Calculated properties

Task: estimate the r²SCAN+U result for MnSnGeO5 [C2/c].
Answer: Mn spin moment magnitude (with SOC) 4.17 μB

Task: estimate the r²SCAN result for SrFeSn$_3$ [I4mm, no. 107].
Answer: Fe spin moment magnitude (with SOC) 2.41 μB and net spin magnetisation including spin-orbit coupling 1.94 μB per formula unit

Q: What does r²SCAN+U give for Ba$_2$PuTaO$_6$ [C2/m, no. 12]?
A: The Pu spin moment magnitude (with SOC) is 4.18 μB.

Q: What does r²SCAN give for Sc$_3$Ni$_8$Pt [R3m, no. 160]?
A: The Ni spin moment magnitude (with SOC) is 0.29 μB and the net spin magnetisation including spin-orbit coupling is 1.75 μB per formula unit.

Task: estimate the r²SCAN+rVV10 result for EuZn$_2$Sb$_2$ [P$\bar{3}$m1, no. 164].
Answer: Eu spin moment magnitude (with SOC) 6.83 μB and net spin magnetisation including spin-orbit coupling 6.94 μB per formula unit

Task: estimate the r²SCAN result for CaBi$_2$TcO$_6$ [P2$_1$/c, no. 14].
Answer: Tc spin moment magnitude (with SOC) 1.71 μB

Task: estimate the r²SCAN result for VAu$_5$ [Cmmm, no. 65].
Answer: V spin moment magnitude (with SOC) 2.51 μB

Task: estimate the r²SCAN result for CoPt$_2$Zn$_8$ [Immm, no. 71].
Answer: Co spin moment magnitude (with SOC) 1.44 μB

Task: estimate the r²SCAN result for CoAu$_4$Zn$_5$ [P4/mmm, no. 123].
Answer: Co spin moment magnitude (with SOC) 1.64 μB

Task: estimate the r²SCAN+U+rVV10 result for LiTiI$_4$ [P2/m, no. 10].
Answer: Ti spin moment magnitude (with SOC) 0.97 μB and net spin magnetisation including spin-orbit coupling 1.00 μB per formula unit

Task: estimate the r²SCAN result for KTl$_2$PuF$_6$ [C2/m, no. 12].
Answer: Pu spin moment magnitude (with SOC) 4.16 μB and net spin magnetisation including spin-orbit coupling 4.83 μB per formula unit

Q: What does r²SCAN+U give for MnSnTeO$_6$ [P$\bar{3}$1c, no. 163]?
A: The Mn spin moment magnitude (with SOC) is 4.36 μB.

Q: What does r²SCAN give for V$_2$MoPt$_8$ [C2/m, no. 12]?
A: The V spin moment magnitude (with SOC) is 1.25 μB.

Q: What does r²SCAN+rVV10 give for TlGdSe$_4$ [P4/nbm, no. 125]?
A: The Gd spin moment magnitude (with SOC) is 7.00 μB.

Q: What does r²SCAN give for Rb$_2$NpZrO$_6$ [Fm$\bar{3}$m, no. 225]?
A: The Np spin moment magnitude (with SOC) is 0.96 μB.

Q: What does r²SCAN give for Li2CrPaSe4 [P2/m]?
A: The Cr spin moment magnitude (with SOC) is 3.57 μB, the Pa spin moment magnitude (with SOC) is 0.83 μB and the net spin magnetisation including spin-orbit coupling is 4.96 μB per formula unit.

Task: estimate the r²SCAN result for CrMnIr$_4$Ga$_2$ [P4/mmm, no. 123].
Answer: Cr spin moment magnitude (with SOC) 2.52 μB, Mn spin moment magnitude (with SOC) 3.81 μB, Ir spin moment magnitude (with SOC) 0.22 μB and net spin magnetisation including spin-orbit coupling 5.99 μB per formula unit

Task: estimate the r²SCAN+U result for BiNiPoO$_6$ [P$\bar{3}$1c, no. 163].
Answer: Ni spin moment magnitude (with SOC) 1.63 μB

Q: What does r²SCAN give for Mg$_{14}$HfNb [Amm2, no. 38]?
A: The Hf spin moment magnitude (with SOC) is 0.20 μB and the Nb spin moment magnitude (with SOC) is 1.18 μB.

Task: estimate the r²SCAN result for NpAsS [P2$_1$/m, no. 11].
Answer: Np spin moment magnitude (with SOC) 3.47 μB and net spin magnetisation including spin-orbit coupling 3.83 μB per formula unit

Q: What does r²SCAN+rVV10 give for Tl3Ac2NpS6 [C2/m]?
A: The Np spin moment magnitude (with SOC) is 3.48 μB.

Task: estimate the r²SCAN+rVV10 result for K$_2$HgPaI$_6$ [R3, no. 146].
Answer: Pa spin moment magnitude (with SOC) 0.96 μB and net spin magnetisation including spin-orbit coupling 0.94 μB per formula unit

Q: What does r²SCAN+U+rVV10 give for TlCu$_2$MnCl$_8$ [P$\bar{1}$, no. 2]?
A: The Cu spin moment magnitude (with SOC) is 0.58 μB and the Mn spin moment magnitude (with SOC) is 3.77 μB.

Task: estimate the r²SCAN result for HfFe4Zn8 [I4/mmm].
Answer: Fe spin moment magnitude (with SOC) 2.65 μB

Q: What does r²SCAN give for AcAmB$_{12}$ [P4/mmm, no. 123]?
A: The Am spin moment magnitude (with SOC) is 6.18 μB.

Q: What does r²SCAN+rVV10 give for K$_2$U$_2$ZrSe$_6$ [C2/m, no. 12]?
A: The U spin moment magnitude (with SOC) is 2.35 μB, the Zr spin moment magnitude (with SOC) is 0.28 μB and the net spin magnetisation including spin-orbit coupling is 5.78 μB per formula unit.

Q: What does r²SCAN+rVV10 give for Cs3InPu2Br9 [C2/m]?
A: The Pu spin moment magnitude (with SOC) is 4.98 μB and the net spin magnetisation including spin-orbit coupling is 10.72 μB per formula unit.

Q: What does r²SCAN give for CePaS3 [Pnma]?
A: The Ce spin moment magnitude (with SOC) is 1.05 μB and the Pa spin moment magnitude (with SOC) is 0.96 μB.

Task: estimate the r²SCAN result for YbSnTeO6 [P312].
Answer: Yb spin moment magnitude (with SOC) 0.23 μB

Q: What does r²SCAN give for Ba$_4$GdSbO$_8$ [Cmmm, no. 65]?
A: The Gd spin moment magnitude (with SOC) is 6.80 μB and the net spin magnetisation including spin-orbit coupling is 6.97 μB per formula unit.

Task: estimate the r²SCAN result for LaAmS$_3$ [Pnma, no. 62].
Answer: Am spin moment magnitude (with SOC) 5.66 μB and net spin magnetisation including spin-orbit coupling 5.84 μB per formula unit

Task: estimate the r²SCAN+U result for Bi3CuO6 [P21].
Answer: Cu spin moment magnitude (with SOC) 0.58 μB